N2 on Mo(110) precovered with 0.5 ML O in threefold hollow sites, (2×1) cell (non-dissociative adsorption, θ = 0.89 nm⁻²) was studied in r2SCAN+rVV10, where its closest bonding distance of adsorbate N to surface Mo equals 2.15 Å and its largest N-N bond length change upon adsorption equals 0.014 Å.